Computed values

CHfNTa (P3m1) was studied in DFT-PBE, where its density of states within about 0.2 eV of the Fermi level equals 0.200 states/eV per atom, its mean Fermi velocity equals 4.868 10⁵ m/s, its Drude plasma energy (mean over directions) equals 3.693 eV, its Drude plasma energy (in the basal plane) equals 3.049 eV, its Drude plasma energy (along c) equals 4.724 eV and its resistivity times mean free path, ρλ (mean over directions) equals 20.57 10⁻¹⁶ Ω m².

stishovite (SiO2) (P42/mnm) was studied in PET-MAD-S 1.6 (machine-learned potential), where its bulk modulus equals 289 GPa. Measurements on it find a bulk modulus of 298 GPa (stishovite, isothermal, Birch-Murnaghan fit with K' = 0.7, static compression X-ray diffraction).

Within DFT-PBE, rock-salt InN (Fm-3m) (+1.6% uniaxial strain along [001]) is found to have a density of 8.146 g/cm³, a mean distance to the nearest neighbour of 2.343 Å, a shortest distance from In to its first shell of neighbours of 2.343 Å, a longest distance from In to its first shell of neighbours of 2.392 Å and a mean transverse strain of -0.470 %. Experiment gives unstrained InN (hexagonal, P63mc) a density of 6.88 g/cm³ (298 K).

Within DFT (LDA), PdPtS₂Se₂ (P2₁/c) (+1.6% biaxial strain in the (001) plane) (remark: doubtful: the k-points may have missed a band edge, or a crossing of bands) is found to have an electron effective mass of 0.76 m_e.